harmonic transition-state theory on RPBE//rev-vdW-DF2 predicts that the bond-breaking step MoO₂I₂* → MoO₂I* + I* on silicon-precovered molybdenum (321), 5.4 Si nm⁻² (supercell area of 1.11 nm²) (remark: may be too fast, as any rise to the separated fragments isn't counted) has a log10 of the reaction probability per gas-surface collision at 300 °C of 0.0.